First-principles data

[PBE] rhombohedral NiPd(112̄0) surface (R3̄m, rhombohedral), 5.4 Å film: net spin moment = 0.6 μB per atom
[PBEsol] bct In(001) surface, 4.3 Å film: work function φ = 3.9 eV [experiment: In (tetragonal, I4/mmm): work function 4.12 eV]